First-principles data

single Sn atom inserted into an amorphous SiN:H network with 20 at.% H, q = +3, average of the lowest-energy sites of the cells
functional: r²SCAN
remark: this method missed its lab check; the glass is a bond-switching model; charge or spin leaves the guest in some cells; the guest binds to a flaw of the glass in some cells
d_NN of Sn: 2.16 angstrom